First-principles data

Na3Cr2TiSe6 (C2/m) | r²SCAN | cell volume per atom: 21.1 Å³/atom
iron ruthenium telluride (FeRuTe4) (P2/m) | r²SCAN | calculated minimum vertical gap between the valence and conduction bands: 1.07 eV | calculated electronic band gap Eg with SOC included: 0.40 eV